Simulation summary

Mg3LiAu2 (space group P-3m1) by WC (remark: doubtful: it includes the strain energy of another functional's geometry) -> energy of mixing ΔE_mix (reference states: MgAu and MgLi, both in space group Pm-3m) -110.3 meV per atom
ScTaGe4 (space group F222), (110) surface, 6.7 Å film by PBE -> work function 4.4 eV
SrCdZnAs2 (11-20) surface (space group P3m1), 8.6 Å film by PBE -> ionization potential 3.9 eV
C49 TiSi2 (space group Cmcm), (001) surface, 7.1 Å film by PBEsol -> work function 4.5 eV [measured: TiSi2 (Fddd): work function 3.95 eV]
rutile GeO2 (100) surface (space group P42/mnm), 4.4 Å film by HSE06@PBE -> theoretical lowest direct bandgap 4.441 eV [measured: bulk GeO2 (rutile, P42/mnm): band gap 4.68 eV]
MgGeSi2N4 (space group I-4) by PBE (remark: doubtful: the cell and its end members may not have kept one structure) -> energy of mixing ΔE_mix (reference states: MgSiN2 and GeSiN2, both in space group I-42d) 39.03 meV per atom
L10 MnGa (space group P4/mmm) by PBE+rVV10L -> electronic DOS in a window of about ±0.2 eV centered on the Fermi energy 0.481 states/eV per atom, mean carrier speed at the Fermi energy 5.070 10⁵ m/s, near-EF spin polarization -28.72 %, maximum atom-resolved spin moment 2.532 μ_B
Sb2OS2 (space group C2/m), sheet, 1 layer by rev-vdW-DF2 -> EA 3.7 eV
In2AlAs2Sb (11-20) surface (space group P3m1), 6.5 Å film by PBE (remark: doubtful: it includes the strain energy of another functional's geometry) -> E_surf 0.4 J/m²
rutile SnO2 (space group P42/mnm), neutral F interstitial, 24-atom cell, Sn-rich by SevenNet-0+D3(BJ) (machine-learned potential) -> energy of formation 0.7 eV
InAl2As3 (space group P3m1), Sn substituting for Al (site 1 of 2), under -1% of biaxial strain in the (0001) plane ({111} on the underlying cubic axes), 1 in 8 by HSE06 (remark: doubtful) -> total magnetization of the cell 0.500 μ_B, maximum atom-resolved spin moment 0.020 μ_B
Au3Cu3In2Sn (space group P3m1) by PET-OMAD-S (machine-learned potential) -> formation enthalpy 0.0 eV per atom
Al5GaAs6 (10-10) surface (space group P31m), 12.1 Å film by r²SCAN+D3(BJ)-ATM -> ionization potential 5.6 eV
InGaZnO4 (space group Imma) by r2SCAN -> a-axis length 6.029 angstrom, b lattice parameter 6.185 angstrom, c lattice constant 8.640 angstrom
MgO (110) surface (space group Fm-3m), 4.5 Å film by PBE -> EA 3.2 eV [measured: MgO (Fm-3m): electron affinity 0.85 eV]
FeAg3 (space group Pm-3m) by PBEsol (remark: not the ground state) -> cell volume per atom 16 Å^3/atom
LaI3 (space group R-3), 2D sheet, 2 layers by PET-MAD-S 1.6+D3(BJ) (machine-learned potential) -> cleaving energy 0.2 J/m²
Sn2CGe (10-10) surface (space group P63mc), 13.5 Å film by PBE -> work function 4.7 eV
orthorhombic PtSi (001) surface, 11.9 Å film by SevenNet-l3i5 (machine-learned potential) -> E_surf 1.3 J/m²
InBNSb (space group P3m1), (11-20) surface, 5.4 Å film by rev-vdW-DF2 -> E_surf 0.5 J/m²
alpha-ThSi2-type SrSi2 (100) surface, 4.4 Å film by rev-vdW-DF2 -> work function 3.1 eV
Al4P2AsSb (space group R3m), (11-20) surface, 10.0 Å film by r²SCAN+rVV10 -> ionization potential 5.2 eV
PdNi3Si4 (space group Pm), neutral Si vacancy (site 2 of 4), 32-atom cell by PBEsol -> mean outward relaxation of the nearest neighbours around the defect -0.021 angstrom, greatest distance moved by any host atom 0.192 angstrom
ordered Sn0.25Ge0.75 (001) surface (space group C2/m), 14.3 Å film, hydrogen-capped by vdW-DF -> EA 4.3 eV
ordered ZrSe1.5S0.5 (space group Cm) by HSE06 (remark: doubtful: the step to a band edge, which was taken from another method's bands, may not hold here) -> theoretical lowest direct bandgap 0.847 eV
NbMo2 (space group P-3m1), under +2.4% of biaxial strain in the (0001) plane ({111} on the underlying cubic axes) by PBEsol -> electronic DOS in a window of about ±0.4 eV centered on the Fermi energy 0.580 states/eV per atom
TiTaMo2Si8 (space group C222), neutral Mo vacancy defect (Vac_Mo), 24-atom cell, from the pure elements by PBEsol -> energy of formation 2.9 eV
P, Sb at a substitutional site (Sb_P) in a sheet, 12.5% Sb by r2SCAN -> theoretical largest energy gap near the Fermi level 1.904 eV, theoretical HOMO-LUMO gap 1.904 eV
ordered KCl0.75Br0.25 (space group R-3m), neutral Cl vacancy defect (Vac_Cl) (site 2 of 2), under +1% of biaxial strain in the (0001) plane ({111} on the underlying cubic axes), 32-atom cell by PBE (remark: doubtful) -> total magnetization of the cell 0.987 μ_B
Ag3Sn, (100) film, about 7 Å thick, with Cu for the outermost Ag by WC (remark: doubtful) -> electronic DOS in a window of about ±0.2 eV centered on the Fermi energy 0.402 states/eV per atom
ordered AlP0.5As0.5 (100) surface (space group Pmn21), 7.9 Å film by LDA -> EA 4.6 eV
Ir3Pt (space group Cmmm), Ag incorporated on the Pt sublattice (Ag_Pt), 1 in 8 by PBE -> electronic DOS in a window of about ±0.4 eV centered on the Fermi energy 1.220 states/eV per atom